First-principles data

[r²SCAN+U] Li₅Ni₃Sn₂O₁₀ in #1: calculated Eg (direct) = 1.00 eV